When a nanosheet of Mo₃W₂S₅Se₅ (space group #8) (1 layer thick) is calculated with rVV10, the theoretical Eg (direct) is 1.514 eV.